Calculated properties

Crystal & Space group & Case & Functional & Remark & Result \\
\hline
SeSi$_{2}$ & Cmcm, orthorhombic & temperature: 300, mass of: Se, mass: 200.6 & Boltzmann equation in r²SCAN+rVV10, with Se's mass set to 200.6 & without scattering by electrons & κ$_{l}$,b (300 K, BTE, r2SCAN, mass substitution on one element) 1.27 W m-1 K-1; κ$_{L}$ along c at 300 K (r2SCAN BTE, mass of one atomic species changed) 22.55 W m-1 K-1 \\
C$_{4}$Hf$_{6}$Pt & Cmcm, orthorhombic & temperature: 300, mass of: C, mass: 60.0 & Boltzmann equation in r²SCAN+rVV10, with C's mass set to 60 & without scattering by electrons; metallic, and in good metals electrons carry most of the heat; the lattice part leaves out scattering by electrons, so may be too high & κ$_{l}$,b (300 K, BTE, r2SCAN, mass substitution on one element) 11.05 W m-1 K-1; κ$_{L}$ along c at 300 K (r2SCAN BTE, mass of one atomic species changed) 7.28 W m-1 K-1 \\
Hf6ON & R-3 & temperature: 300, grain: 20, mass of: O, mass: 64.0 & Boltzmann equation in r²SCAN, with O's mass set to 64 & without scattering by electrons; metallic, and in good metals electrons carry most of the heat; the lattice part leaves out scattering by electrons, so may be too high & κ$_{l}$,b (300 K, BTE, r2SCAN, mass substitution on one element) 10.85 W m-1 K-1; κ$_{L}$ along c at 300 K (r2SCAN BTE, mass of one atomic species changed) 13.15 W m-1 K-1; κ$_{l}$,avg (T = 300 K, grain size 20 nm, BTE/r2SCAN, mass of one species altered) 4.02 W m-1 K-1 \\
strontium ferrate(VI) (SrFeO$_{4}$) & I4$_{1}$/a, tetragonal & temperature: 300, mass of: Fe, mass: 101.1 & Boltzmann equation in r²SCAN, with Fe's mass set to 101.1 & without scattering by spins & κ$_{l}$,b (300 K, BTE, r2SCAN, mass substitution on one element) 2.17 W m-1 K-1; κ$_{L}$ along c at 300 K (r2SCAN BTE, mass of one atomic species changed) 1.32 W m-1 K-1 \\
P$_{2}$SrZr & R$\bar{3}$m, rhombohedral & temperature: 300, mass of: Zr, mass: 178.5 & Boltzmann equation in r²SCAN, with Zr's mass set to 178.5 & without scattering by electrons; metallic, and in good metals electrons carry most of the heat; the lattice part leaves out scattering by electrons, so may be too high & κ$_{l}$,b (300 K, BTE, r2SCAN, mass substitution on one element) 7.04 W m-1 K-1; κ$_{L}$ along c at 300 K (r2SCAN BTE, mass of one atomic species changed) 5.24 W m-1 K-1 \\
CGaHf$_{2}$ & P6$_{3}$/mmc, hexagonal & temperature: 300, mass of: Ga, mass: 7.0 & Boltzmann equation in r²SCAN+rVV10, with Ga's mass set to 7 & without scattering by electrons; metallic, and in good metals electrons carry most of the heat; the lattice part leaves out scattering by electrons, so may be too high & κ$_{l}$,b (300 K, BTE, r2SCAN, mass substitution on one element) 41.87 W m-1 K-1; κ$_{L}$ along c at 300 K (r2SCAN BTE, mass of one atomic species changed) 19.29 W m-1 K-1 \\
Sr2CuCoN2 & Pmmm & temperature: 300, mass of: Sr, mass: 40.1 & Boltzmann equation in r²SCAN, with Sr's mass set to 40.1 & without scattering by electrons or spins & κ$_{l}$,b (300 K, BTE, r2SCAN, mass substitution on one element) 24.94 W m-1 K-1; κ$_{L}$ along c at 300 K (r2SCAN BTE, mass of one atomic species changed) 5.94 W m-1 K-1 \\
CuPt$_{2}$Se$_{4}$ & P2/m, monoclinic & temperature: 300, mass of: Cu, mass: 200.0 & Boltzmann equation in r²SCAN+rVV10, with Cu's mass set to 200 & without scattering by electrons & κ$_{l}$,b (300 K, BTE, r2SCAN, mass substitution on one element) 5.45 W m-1 K-1; κ$_{L}$ along c at 300 K (r2SCAN BTE, mass of one atomic species changed) 4.52 W m-1 K-1 \\
Ba$_{3}$Cr$_{2}$S$_{6}$ & R$\bar{3}$c, rhombohedral & temperature: 300, mass of: Ba, mass: 45.0 & Boltzmann equation in r²SCAN, with Ba's mass set to 45 & without scattering by spins & κ$_{l}$,b (300 K, BTE, r2SCAN, mass substitution on one element) 2.33 W m-1 K-1; κ$_{L}$ along c at 300 K (r2SCAN BTE, mass of one atomic species changed) 3.21 W m-1 K-1 \\
Ca$_{3}$NaO$_{6}$Ru & R$\bar{3}$c, rhombohedral & temperature: 300, mass of: Na, mass: 200.0 & Boltzmann equation in r²SCAN, with Na's mass set to 200 & without scattering by spins & κ$_{l}$,b (300 K, BTE, r2SCAN, mass substitution on one element) 2.82 W m-1 K-1; κ$_{L}$ along c at 300 K (r2SCAN BTE, mass of one atomic species changed) 4.49 W m-1 K-1 \\